HSE06 gives the O-site N dopant in amorphous InGaZnO (In/Ga/Zn = 1/1/2) (at an O site originally bonded to Zn at 1.97 Å, Zn at 2.07 Å, In at 2.13 Å, In at 2.29 Å) (remark: a learned potential made the glass; not checked against measurements, and a related check on crystals missed; the RPA puts such levels lower in energy; one site in one model) a transition level below conduction band (+1/-1) of 1.07 eV.